We ran r²SCAN on Sc$_{4}$MgCu$_{5}$ [P4/mmm] and found that its absorption cross section per particle volume (C$_{abs}$/V) for a small sphere immersed in water, 400 to 700 nm is 27 μm²/μm³ and its absorption cross section per particle volume (C$_{abs}$/V) for a small sphere immersed in water, 700 to 1350 nm is 7.2 μm²/μm³.

We ran r²SCAN on La2CoIr3Si4 [P-4m2] and found that its ρλ product along the least favorable axis is 53.7 ×10⁻¹⁶ Ω m².

We ran r²SCAN on LaCoNi2 [R3m] and found that its mean Bader charge on lanthanum atoms is 1.40 e, its mean Bader charge on cobalt atoms is -0.33 e and its mean Bader charge on nickel atoms is -0.54 e.

When Tb3CoGaS7 [P63] is calculated with r²SCAN, the number of electrons in occupied 3p states per S atom is 4.7 and the occupied S 3p band center relative to the valence band maximum is -2.61 eV.

We ran r²SCAN on HfTaFe2 [P4/mmm] and found that its reflectance (λ = 450 nm) is 52 %, its reflectance (λ = 550 nm) is 54 %, its reflectance (λ = 633 nm) is 54 % and its reflectance (λ = 650 nm) is 54 %.

When CaCo6As4 [P-6m2] is calculated with r²SCAN, the Drude plasma frequency is 1.75 eV, the root mean square (RMS) electron velocity on the Fermi surface is 1.75 ×10⁵ m/s, the ρ·λ is 33.4 ×10⁻¹⁶ Ω m², the minimum unscreened plasma frequency is 0.94 eV, the ħω_p (max) is 2.72 eV and the ρ × λ (best axis) is 15.6 ×10⁻¹⁶ Ω m².

We ran r2SCAN+rVV10 on Y$_{6}$C$_{2}$Bi$_{3}$ [I4/mmm] and found that its bulk elastic modulus is 68 GPa.

When Sc8C3As2 [C2/m] is calculated with r²SCAN, the ρλ product along the least favorable axis is 58.9 ×10⁻¹⁶ Ω m² and the spin polarization P of the electric current is 0.0 %.